Calculated properties

We ran PET-OMat-S (machine-learned potential) on Ta$_3$W (Fm$\bar{3}$m) (lattice fixed to that of V$_3$W) and found that its lowest optical phonon at the zone centre (negative if imaginary) is 202.1 cm⁻¹.

We ran GGA-PBEsol on InTiZnGa (Pmmm) and found that its Poisson's ratio (Hill average) is 0.244, its longitudinal speed of sound in a polycrystal is 5.042 km/s, its transverse speed of sound in a polycrystal is 2.934 km/s and its elastic Debye temperature is 381.5 K.